DFT-HSE06 gives the point defect Al_Hf in baddeleyite-type hafnium(IV) oxide (total spin moment of 1 μB in the 0 charge state and 0 μB in the -1 charge state) (remark: the same atoms are lower as another defect; the host also self-traps holes; such energies were too low in their lab check) a Franck-Condon photoionization energy for hole release from charge 0 of 2.28 eV.
DD-r2SCAN predicts that H_i-C_Si in β-trisilicon tetranitride (total magnetic moment 1 μB for q = -2 and 0 μB for q = -3, metastable configuration at q = -2) (remark: one charge is never the lowest (negative U); such values missed their lab check) has a vertical optical transition energy for electron ionization at q = -3 of 4.73 eV and a vertical emission energy for radiative hole capture at charge state -3 of 2.22 eV.